Compound; Space group; System; Functional; Result
Sr2SCl2; #164; temperature: 300; HSE06+D3; "κ_ph at 300 K along the most thermally conductive direction, from the BTE at the HSE06 level 2.09 W/(m K); direction-averaged LTC in the isotopically pure limit at 300 K (phonon BTE at the HSE06 level) 2.02 W/(m K); HSE06-BTE ratio of four-phonon to total scattering for heat-conducting modes at T = 300 K 17.0 %; phonon mean free path at 50% cumulative lattice thermal conductivity at 300 K (BTE, HSE06) 8.6 nm; a-axis lattice thermal conductivity at 300 K (BTE, HSE06) 2.09 W/(m K); phononic thermal conductivity κ_ph parallel to the crystallographic b axis at 300 K from the BTE at the HSE06 level 2.09 W/(m K)"
Tb2SeS; #160; -; r²SCAN; "λ⟨ω²⟩ (r2SCAN) 41 meV²; Allen-Dynes logarithmic average frequency ω_ln calculated with the r2SCAN functional 15.2 meV"